Calculated properties

compound & system & method & remark & stable charge state q at E$_{F}$ = E$_{V}$ (amorphous La$_{2}$O$_{3}$) [e] & stable charge state with the Fermi level at the conduction band minimum of a-La$_{2}$O$_{3}$ [e] \\
\hline
oxygen vacancy near the a-La$_{2}$O$_{3}$/a-HfO$_{2}$ interface & 4.1 Å into the amorphous HfO2 from interface 2, at a site bonded to 3 Hf & r²SCAN & one site in one model; shallow levels aren't counted; a nearby site is lower; a lower state of another sort isn't counted; a lower structure may be missing & 2 & -2 \\
oxygen vacancy near the a-La$_{2}$O$_{3}$/a-SiO$_{2}$ interface & 5.8 Å into the amorphous La2O3 from interface 2, at a site bonded to 3 La & TASK & one site in one model; shallow levels aren't counted; a lower structure may be missing & 2 & 0.00 \\